Calculated properties

crystal	symmetry	case	method	result
NiAgCu2	R3m	(11-20) surface, 6.6 Å film	vdW-DF-cx	average DOS within approximately ±0.2 eV of the Fermi level 0.682 states/eV per atom; spin polarization near E$_{F}$ -32.83 %; highest spin moment of any atom 0.484 Bohr magnetons
manganese aluminum	Pm$\bar{3}$m	Bi$_{Mn}$, substitution level 1/16	DFT-PBEsol	average DOS within approximately ±0.4 eV of the Fermi level 0.952 states/eV per atom; spin polarization near E$_{F}$ -60.68 %; highest spin moment of any atom 2.672 Bohr magnetons